Relaxed structures from a DFT study of Sn on Zn's site at the threading screw (c-type) dislocation in ZnO (P63mc)

They can include metastable forms and reference structures, such as a clean host or a free molecule. Learned potentials proposed many of the starting structures, and made any amorphous part.

The defect in the dipole's cell (O336SnZn335), relaxed in r2SCAN:
672
Lattice="17.7143 -19.567 2.6031 20.9673 19.567 -2.603 0 0 10.4225" pbc="T T T"
O 27.642 12.123 -1.489
O 18.049 12.106 -1.4
O 16.455 14.872 -1.391
O 21.232 12.128 -1.267
O 24.442 12.13 -1.297
O 19.616 14.961 -1.161
Zn 14.762 10.241 -1.066
O 22.834 14.952 -1.103
Zn 16.4 7.48 -0.856
Zn 27.69 10.243 -0.911
Zn 16.381 12.987 -0.857
Zn 26.087 7.434 -0.776
Zn 18.008 10.238 -0.793
O 21.214 17.765 -0.837
Zn 19.615 7.439 -0.669
Zn 21.228 10.247 -0.678
Zn 24.462 10.247 -0.716
Zn 26.083 13.044 -0.704
Zn 17.996 4.654 -0.58
Zn 22.854 7.444 -0.642
Zn 22.842 13.046 -0.596
Zn 19.606 13.056 -0.649
Zn 17.963 15.848 -0.552
Zn 24.496 4.641 -0.534
Zn 21.239 4.656 -0.479
Zn 21.215 15.838 -0.405
Zn 19.632 1.884 -0.233
Zn 22.881 1.878 -0.222
O 5.126 4.633 -0.099
O 32.274 1.879 0.005
Zn 24.452 -0.885 0.133
Zn 1.86 0.892 0.098
Zn 5.109 0.882 0.099
Zn 37.277 0.887 0.138
O 8.304 4.766 0.092
Zn 14.593 -0.877 0.188
Zn 8.313 0.839 0.193
Zn 33.929 0.879 0.245
O 9.768 2.12 0.174
O 34.017 4.647 0.229
Zn 27.652 -0.843 0.253
O 9.999 7.453 0.424
Zn 16.336 -3.644 0.532
Zn 6.736 3.647 0.507
O 11.45 -4.64 0.622
Zn 26.067 -3.655 0.561
O 11.65 4.642 0.605
O 11.608 10.258 0.569
O 30.983 -4.647 0.69
O 30.797 4.645 0.705
Zn 30.875 -1.541 0.82
Zn 11.541 1.534 0.754
O 13.221 7.464 0.787
Zn 13.121 -3.577 0.865
Zn 32.466 3.577 0.936
Zn 9.835 3.914 0.929
Zn 8.296 6.566 0.865
O 29.233 7.449 0.919
O 14.818 10.276 0.915
Zn 27.618 -6.571 0.953
Zn 29.164 -3.919 1.003
O 8.272 -4.613 1.091
O 32.781 -1.994 1.148
O 13.447 1.993 1.08
O 14.838 4.695 1.137
O 16.432 7.47 1.122
O 27.622 10.246 1.066
O 16.404 13.11 1.117
Zn 11.551 -6.491 1.249
O 9.953 -1.714 1.202
O 27.623 4.616 1.167
Zn 11.55 6.519 1.22
O 26.026 7.439 1.199
O 18.024 10.283 1.184
Zn 30.875 -6.518 1.325
O 29.296 1.716 1.273
O 19.616 7.44 1.309
O 22.826 7.444 1.337
O 21.22 10.271 1.3
O 24.424 10.272 1.262
O 19.615 13.106 1.329
O 26.03 13.092 1.277
Zn 9.936 -9.32 1.386
O 5.092 -4.615 1.404
O 17.998 4.611 1.399
O 24.441 4.617 1.448
Zn 30.906 6.489 1.354
Zn 13.151 9.335 1.386
O 22.82 13.089 1.381
O 17.99 15.925 1.426
Zn 9.963 -3.689 1.51
O 21.218 4.619 1.501
Zn 29.29 9.312 1.541
Zn 14.742 12.139 1.549
Zn 8.339 -6.509 1.616
O 6.705 -1.811 1.58
O 26.054 1.814 1.631
Zn 29.312 3.691 1.587
O 21.207 15.896 1.572
Zn 32.486 -3.823 1.734
O 3.488 -1.808 1.74
O 35.691 -1.766 1.715
O 16.357 1.77 1.664
O 19.596 1.808 1.748
Zn 13.153 3.825 1.656
Zn 27.688 6.508 1.711
Zn 14.762 6.585 1.655
Zn 16.373 9.348 1.703
O 22.838 1.811 1.76
Zn 26.056 9.309 1.803
Zn 17.972 12.144 1.832
Zn 27.655 12.082 1.751
Zn 16.311 14.963 1.802
Zn 17.978 6.519 1.902
Zn 19.597 9.323 1.89
Zn 22.83 9.324 1.927
Zn 24.444 12.123 1.934
Zn 6.749 -3.742 2.005
Zn 16.341 3.724 1.995
Zn 21.217 6.525 2.009
Zn 24.454 6.522 1.955
Zn 21.203 12.127 1.964
O 17.928 -0.989 2.09
O 21.208 -0.976 2.083
O 24.476 -0.979 2.121
O 1.86 0.983 2.082
O 5.13 0.983 2.087
O 37.265 0.996 2.122
Zn 26.093 3.744 2.063
Zn 19.563 14.933 2.073
Zn 22.819 14.912 2.127
Zn 3.497 -3.735 2.172
O 14.56 -1.046 2.221
O 8.359 1.009 2.194
Zn 19.589 3.736 2.179
Zn 22.839 3.737 2.194
O 27.697 -1.008 2.253
Zn 33.971 -0.96 2.349
Zn 8.261 -0.931 2.276
Zn 11.064 -0.646 2.257
Zn 30.403 0.643 2.326
Zn 27.603 0.931 2.337
Zn 14.635 0.963 2.287
O 33.899 1.048 2.278
O 19.579 -3.745 2.383
O 22.844 -3.742 2.401
Zn 5.117 -0.961 2.442
Zn 21.179 17.693 2.385
O 16.304 -14.936 2.539
O 19.579 -14.933 2.455
O 16.315 -3.744 2.51
Zn 1.874 -0.952 2.49
Zn 37.305 -0.946 2.491
Zn 17.965 0.954 2.457
Zn 21.215 0.958 2.491
Zn 24.46 0.964 2.477
O 6.761 3.745 2.497
O 21.21 -12.15 2.633
O 17.948 -6.513 2.643
O 21.224 -6.51 2.59
O 26.093 -3.749 2.551
O 17.954 -12.164 2.662
O 24.429 -12.089 2.738
O 19.588 -9.326 2.737
O 22.839 -9.303 2.707
O 24.466 -6.529 2.677
O 11.55 1.116 2.699
O 14.707 -12.124 2.832
O 16.332 -9.336 2.789
O 14.716 -6.568 2.835
Zn 19.572 -1.811 2.806
Zn 22.834 -1.81 2.827
O 30.883 -1.121 2.763
Zn 3.494 1.815 2.809
O 8.363 6.558 2.842
O 26.086 -9.336 2.875
O 27.687 -6.559 2.93
O 13.073 -3.795 2.852
Zn 16.29 -1.79 2.856
Zn 6.721 1.81 2.918
Zn 35.632 1.795 2.904
O 9.959 3.843 2.881
O 32.417 3.793 2.924
Zn 17.955 -15.903 3.02
Zn 21.206 -15.908 3.002
O 13.086 -9.319 3.029
O 29.287 -3.845 2.955
Zn 26.056 -1.815 2.966
O 10.008 9.312 3.025
O 11.459 -12.117 3.131
Zn 17.967 -4.588 3.134
Zn 21.21 -4.589 3.078
Zn 5.113 4.601 3.123
Zn 14.712 -15.921 3.184
Zn 19.591 -13.119 3.207
Zn 22.833 -13.115 3.243
Zn 17.948 -10.31 3.24
Zn 21.246 -10.295 3.206
Zn 19.595 -7.393 3.168
O 11.48 -6.505 3.23
Zn 24.439 -4.614 3.162
Zn 9.824 1.911 3.221
O 11.612 6.49 3.203
Zn 16.337 -13.12 3.299
Zn 22.829 -7.417 3.283
O 30.934 -6.492 3.308
Zn 14.767 -4.663 3.327
Zn 29.157 -1.914 3.286
O 30.834 6.505 3.335
Zn 24.432 -10.246 3.4
O 9.87 -9.309 3.364
Zn 16.372 -7.452 3.375
Zn 13.191 -1.93 3.41
Zn 8.265 4.669 3.398
Zn 34.114 4.658 3.397
O 13.218 9.29 3.365
Zn 13.124 -13.088 3.541
Zn 14.735 -10.273 3.498
Zn 26.026 -7.458 3.457
Zn 27.59 -4.669 3.47
O 9.758 -3.837 3.479
Zn 32.535 1.927 3.477
O 29.233 9.314 3.521
O 14.822 12.11 3.525
Zn 27.662 -10.246 3.649
O 8.24 -6.546 3.596
O 13.149 3.583 3.624
O 29.112 3.837 3.557
O 14.797 6.457 3.628
Zn 9.942 7.441 3.644
Zn 13.148 -7.45 3.654
O 32.476 -3.581 3.701
O 27.599 6.55 3.691
O 16.417 9.286 3.679
O 27.623 12.111 3.729
Zn 11.532 -10.269 3.8
Zn 29.259 -7.431 3.757
Zn 11.535 -4.617 3.819
O 26.014 9.325 3.781
Zn 11.558 10.26 3.805
O 18.024 12.117 3.808
O 16.433 14.948 3.774
Zn 30.811 -4.631 3.943
Zn 11.484 4.636 3.86
Zn 30.889 4.614 3.906
O 18.007 6.465 3.88
O 24.421 6.48 3.935
O 19.622 9.293 3.867
O 22.825 9.306 3.906
O 21.225 12.127 3.943
O 24.433 12.145 3.913
Zn 9.937 -7.454 4.014
O 6.669 -3.648 3.994
O 11.341 -1.382 3.971
O 30.689 1.37 4.041
O 16.379 3.648 3.972
O 21.218 6.483 3.986
Zn 13.134 7.439 4.035
O 26.025 3.651 4.052
Zn 29.295 7.446 4.134
Zn 14.76 10.246 4.148
O 19.612 14.95 4.056
O 22.836 14.956 4.107
O 3.456 -3.674 4.15
O 19.597 3.68 4.156
O 22.814 3.677 4.173
Zn 9.55 -2.142 4.35
O 8.171 -0.793 4.256
O 33.948 -0.835 4.347
O 14.62 0.845 4.285
O 27.523 0.792 4.319
Zn 12.778 1.726 4.343
Zn 14.695 4.61 4.329
Zn 27.676 10.232 4.309
Zn 16.364 13.056 4.318
Zn 8.263 -4.762 4.373
Zn 32.108 -1.722 4.413
O 5.05 -0.879 4.421
O 17.943 0.899 4.432
Zn 28.9 2.139 4.418
Zn 16.356 7.434 4.351
Zn 26.039 7.48 4.442
Zn 17.982 10.242 4.407
O 21.219 17.76 4.367
O 1.838 -0.892 4.468
O 37.272 -0.885 4.467
O 21.192 0.901 4.469
O 24.405 0.883 4.455
Zn 27.616 4.759 4.451
Zn 19.588 7.441 4.537
Zn 21.211 10.247 4.533
Zn 24.44 10.266 4.497
Zn 26.075 13.057 4.509
Zn 5.093 -4.654 4.63
Zn 17.944 4.642 4.633
Zn 22.828 7.452 4.571
Zn 19.594 13.044 4.56
Zn 22.831 13.052 4.616
Zn 21.202 4.66 4.732
Zn 24.442 4.655 4.676
Zn 17.961 15.825 4.67
O 16.352 -1.857 4.844
O 19.603 -1.856 4.787
O 22.87 -1.86 4.808
Zn 35.581 -1.851 4.845
O 3.518 1.87 4.79
Zn 16.247 1.861 4.796
Zn 21.214 15.834 4.801
Zn 6.668 -1.873 4.902
O 6.817 1.856 4.902
O 35.688 1.876 4.893
O 17.951 -15.811 5.001
O 21.215 -15.819 4.984
Zn 3.458 -1.881 4.978
O 26.165 -1.861 4.951
Zn 19.56 1.884 4.971
Zn 22.808 1.885 4.998
Zn 26.017 1.875 4.956
O 17.967 -4.613 5.115
O 21.23 -4.615 5.06
O 24.498 -4.639 5.147
O 5.152 4.635 5.105
O 14.689 -15.821 5.162
O 19.595 -13.037 5.19
O 22.857 -13.045 5.227
O 19.599 -7.388 5.222
O 29.494 -1.883 5.218
O 10.149 1.874 5.152
O 16.322 -13.05 5.281
O 17.95 -10.276 5.298
O 21.256 -10.257 5.265
O 22.847 -7.426 5.269
O 14.793 -4.762 5.309
Zn 17.983 -0.872 5.313
Zn 21.233 -0.883 5.312
Zn 1.886 0.894 5.31
Zn 5.148 0.887 5.316
Zn 37.323 0.889 5.344
Zn 17.947 -17.745 5.425
O 24.479 -10.235 5.381
O 16.388 -7.481 5.36
O 26.098 -7.451 5.435
O 27.752 -4.653 5.44
O 13.325 -2.117 5.385
Zn 24.498 -0.882 5.351
Zn 14.775 -0.83 5.404
Zn 8.495 0.88 5.398
O 8.412 4.644 5.368
O 34.131 4.777 5.377
O 13.093 -13.004 5.516
O 14.705 -10.241 5.48
Zn 27.84 -0.884 5.459
Zn 34.119 0.845 5.465
O 32.666 2.13 5.452
O 13.095 -7.453 5.64
Zn 19.605 -3.639 5.619
Zn 22.863 -3.649 5.63
O 10.011 7.441 5.624
Zn 19.588 -14.971 5.683
O 29.345 -7.458 5.737
Zn 16.35 -3.626 5.724
Zn 6.751 3.65 5.739
Zn 16.342 -14.975 5.778
O 11.475 -10.256 5.781
Zn 21.278 -6.394 5.833
O 11.442 -4.637 5.817
Zn 26.09 -3.653 5.793
O 11.639 4.638 5.832
O 11.608 10.246 5.784
Zn 17.962 -12.232 5.906
Zn 21.233 -12.215 5.876
Sn 19.602 -9.292 5.891
Zn 24.47 -6.455 5.909
Zn 17.93 -6.393 5.882
O 30.974 -4.649 5.916
O 30.787 4.651 5.904
Zn 24.425 -12.112 5.989
Zn 16.305 -9.311 6.04
Zn 22.911 -9.258 5.959
O 9.87 -7.455 5.997
Zn 11.548 -1.532 5.963
Zn 30.896 1.539 6.033
O 13.208 7.439 6.011
Zn 14.753 -12.129 6.056
Zn 26.075 -9.303 6.108
Zn 14.789 -6.559 6.081
Zn 27.679 -6.487 6.148
Zn 13.256 -3.908 6.141
Zn 29.303 -3.582 6.148
Zn 9.967 3.577 6.074
Zn 8.347 6.482 6.062
O 29.225 7.478 6.117
O 14.817 10.249 6.125
Zn 32.605 3.919 6.216
Zn 13.128 -9.321 6.259
O 8.251 -4.688 6.348
O 9.642 -1.988 6.292
O 14.817 4.61 6.302
O 16.416 7.436 6.327
O 27.637 10.29 6.287
O 16.454 13.014 6.297
Zn 11.541 -12.134 6.374
Zn 11.54 -6.513 6.432
O 13.138 1.712 6.413
O 28.989 1.995 6.361
O 27.603 4.7 6.426
O 26.015 7.477 6.42
O 18.034 10.236 6.384
O 32.475 -1.717 6.482
Zn 11.534 6.49 6.458
Zn 30.893 6.522 6.54
O 19.622 7.426 6.516
O 22.83 7.442 6.55
O 21.229 10.265 6.512
O 24.427 10.287 6.475
O 19.632 13.087 6.541
O 26.049 13.109 6.487
Zn 9.934 -9.326 6.595
Zn 30.864 -6.494 6.564
O 5.09 -4.602 6.61
O 17.999 4.613 6.616
Zn 13.15 9.314 6.596
O 22.835 13.091 6.593
Zn 13.125 3.688 6.72
O 21.226 4.613 6.712
O 24.444 4.613 6.655
Zn 14.758 12.115 6.74
O 18.03 15.917 6.659
Zn 32.458 -3.693 6.797
O 35.718 -1.812 6.842
O 16.385 1.81 6.793
Zn 14.749 6.507 6.827
Zn 29.299 9.338 6.754
O 21.241 15.894 6.779
Zn 8.327 -6.577 6.865
Zn 9.937 -3.819 6.868
O 6.731 -1.765 6.875
O 26.081 1.769 6.928
Zn 29.285 3.824 6.946
Zn 16.371 9.316 6.904
O 3.493 -1.802 6.959
O 19.604 1.809 6.953
O 22.846 1.804 6.979
Zn 27.679 6.586 6.96
Zn 26.067 9.349 7.023
Zn 18.014 12.081 7.045
Zn 17.977 6.521 7.111
Zn 19.613 9.304 7.102
Zn 22.842 9.322 7.139
Zn 24.466 12.138 7.146
Zn 16.44 14.805 7.057
Zn 6.748 -3.718 7.205
Zn 16.34 3.742 7.217
Zn 21.223 6.518 7.221
Zn 24.459 6.519 7.167
Zn 21.227 12.119 7.177
O 17.965 -0.982 7.301
O 21.233 -0.98 7.295
O 24.508 -0.995 7.334
O 1.883 0.982 7.293
O 5.161 0.995 7.299
O 37.299 0.985 7.332
Zn 26.096 3.722 7.265
Zn 19.613 14.912 7.281
Zn 22.853 14.914 7.339
O 17.969 -17.691 7.407
Zn 3.498 -3.73 7.389
O 14.736 -1.011 7.406
O 8.527 1.05 7.432
Zn 19.594 3.736 7.384
Zn 22.847 3.732 7.412
Zn 8.453 -0.957 7.499
O 27.869 -1.05 7.491
Zn 34.167 -0.931 7.547
Zn 31.367 -0.646 7.537
Zn 12.025 0.645 7.468
Zn 14.829 0.93 7.489
O 34.075 1.009 7.464
O 22.857 -3.756 7.609
O 19.6 -3.747 7.597
Zn 27.8 0.959 7.561
Zn 21.25 17.687 7.604
O 19.599 -14.92 7.661
O 16.341 -3.749 7.713
Zn 1.874 -0.952 7.701
Zn 37.312 -0.959 7.687
Zn 5.123 -0.947 7.667
Zn 24.468 0.948 7.704
Zn 17.974 0.964 7.655
Zn 21.219 0.955 7.703
O 6.769 3.75 7.717
O 16.339 -14.919 7.757
O 21.225 -12.127 7.844
O 17.983 -6.529 7.848
O 21.215 -6.533 7.798
O 26.109 -3.754 7.771
O 17.976 -12.129 7.872
O 19.599 -9.326 7.918
O 22.837 -9.326 7.923
O 24.466 -6.533 7.886
O 11.543 -1.119 7.909
O 14.752 -12.073 8.033
O 24.467 -12.131 7.962
O 16.37 -9.328 8.005
Zn 19.601 -1.811 8.025
Zn 22.861 -1.822 8.036
O 30.889 1.118 7.974
Zn 3.518 1.821 8.016
O 8.369 6.566 8.036
O 26.088 -9.343 8.083
O 14.745 -6.561 8.058
O 27.703 -6.572 8.122
O 13.139 -3.845 8.093
O 29.349 -3.799 8.135
Zn 16.373 -1.809 8.133
Zn 26.137 -1.803 8.116
Zn 6.797 1.799 8.066
O 10.016 3.794 8.061
Zn 17.98 -15.898 8.236
Zn 21.223 -15.901 8.214
O 13.097 -9.306 8.239
Zn 35.716 1.816 8.177
O 32.483 3.846 8.167
O 9.993 9.31 8.237
Zn 17.991 -4.596 8.347
Zn 21.227 -4.6 8.3
Zn 5.119 4.603 8.344
Zn 14.737 -15.912 8.377
Zn 19.604 -13.109 8.428
O 11.475 -12.099 8.358
O 11.485 -6.487 8.415
Zn 24.458 -4.615 8.386
Zn 13.269 -1.912 8.433
O 11.607 6.502 8.439
Zn 16.357 -13.104 8.515
Zn 22.842 -13.117 8.469
Zn 19.608 -7.364 8.544
Zn 22.836 -7.428 8.502
O 30.932 -6.51 8.544
Zn 32.614 1.914 8.497
Zn 8.321 4.664 8.535
O 30.837 6.495 8.521
Zn 17.941 -10.319 8.614
Zn 21.277 -10.31 8.576
Zn 24.449 -10.275 8.616
O 9.876 -9.281 8.576
Zn 16.4 -7.447 8.61
Zn 14.832 -4.668 8.614
Zn 27.653 -4.668 8.607
Zn 9.897 1.931 8.623
O 13.215 9.303 8.575
Zn 14.755 -10.235 8.727
Zn 26.039 -7.457 8.656
Zn 29.233 -1.933 8.688
O 13.33 3.836 8.69
Zn 34.181 4.67 8.682
O 29.241 9.299 8.732
O 14.833 12.101 8.722
Zn 13.182 -12.997 8.773
O 8.294 -6.452 8.839
O 32.657 -3.842 8.766
O 9.943 -3.581 8.836
O 14.848 6.544 8.808
Zn 27.661 -10.264 8.859
Zn 13.155 -7.433 8.859
O 29.295 3.583 8.914
O 27.654 6.462 8.933
Zn 9.933 7.441 8.864
O 16.436 9.317 8.883
Zn 11.536 -10.243 9.016
Zn 29.257 -7.444 8.977
Zn 11.551 4.616 9.03
O 26.039 9.295 8.999
Zn 11.548 10.249 9.013
Zn 11.608 -4.631 9.072
Zn 30.88 -4.619 9.115
O 18.028 6.475 9.093
O 24.445 6.468 9.145
O 19.64 9.289 9.08
O 22.838 9.3 9.117
Zn 9.959 -7.43 9.248
O 6.711 -3.642 9.183
O 11.747 1.377 9.183
O 16.419 3.649 9.206
O 26.068 3.646 9.241
Zn 30.959 4.634 9.155
O 21.239 6.479 9.198
Zn 13.148 7.448 9.227
O 31.08 -1.377 9.25
O 3.492 -3.673 9.366
O 19.634 3.676 9.363
O 22.852 3.675 9.388
Zn 29.315 7.436 9.366
Zn 8.395 -4.604 9.541
O 8.471 -0.84 9.497
O 34.245 -0.795 9.527
O 14.918 0.794 9.469
Zn 6.733 -7.424 9.56
Zn 32.87 -2.144 9.628
Zn 10.311 -1.722 9.554
O 5.147 -0.891 9.643
O 27.823 0.837 9.559
O 18.039 0.883 9.633
Zn 29.664 1.723 9.626
Zn 13.537 2.142 9.56
Zn 27.747 4.608 9.618
Zn 14.823 4.76 9.585
O 1.897 -0.894 9.679
O 37.366 -0.879 9.666
O 21.253 0.896 9.681
O 24.502 0.889 9.68
Zn 5.145 -4.634 9.843
Zn 6.843 -1.854 10.006
O 19.573 -1.865 10.005
O 22.837 -1.872 10.016
O 3.489 1.866 9.997
O 16.274 -1.854 10.116
O 26.084 -1.876 10.104
O 6.739 1.868 10.054
Zn 16.42 1.875 10.114
Zn 26.192 1.855 10.058
O 17.966 -15.816 10.215
O 21.223 -15.815 10.192
Zn 3.531 -1.876 10.181
Zn 35.754 -1.873 10.165
O 35.604 1.856 10.161
O 17.938 -4.63 10.325
O 21.207 -4.639 10.275
O 14.712 -15.816 10.366
O 19.592 -13.04 10.4
O 22.837 -13.047 10.444
O 24.467 -4.649 10.366
O 12.942 -1.876 10.364
O 16.34 -13.033 10.493
O 21.209 -10.24 10.53
O 19.581 -7.432 10.497
O 22.834 -7.431 10.475
Zn 17.941 -0.882 10.53
Zn 21.207 -0.89 10.523
Zn 17.973 -17.748 10.642
O 17.969 -10.243 10.57
O 24.445 -10.245 10.589
O 26.053 -7.493 10.634
O 16.335 -7.433 10.581
O 27.64 -4.776 10.586
O 14.679 -4.644 10.583
O 13.118 -13.004 10.748
O 14.718 -10.223 10.702
O 29.104 -2.129 10.663
O 13.079 -7.442 10.838
Zn 19.584 -3.659 10.826
Zn 22.833 -3.664 10.843
Zn 19.6 -14.96 10.897
Zn 16.367 -14.953 10.978
O 11.481 -10.25 10.993
O 29.328 -7.461 10.96
Zn 21.226 -6.452 11.032
Zn 17.983 -12.16 11.103
Zn 21.211 -12.155 11.073
Zn 19.595 -9.296 11.143
Zn 22.837 -9.279 11.145
Zn 24.445 -6.47 11.116
Zn 17.956 -6.444 11.085
Zn 24.419 -12.125 11.182
Zn 16.355 -9.286 11.23
O 9.88 -7.444 11.223
Zn 14.779 -12.106 11.277
Zn 26.038 -9.336 11.317
Zn 14.737 -6.479 11.282
Zn 13.138 -9.304 11.471
Zn 11.543 -12.13 11.573
O 17.936 -17.698 12.623
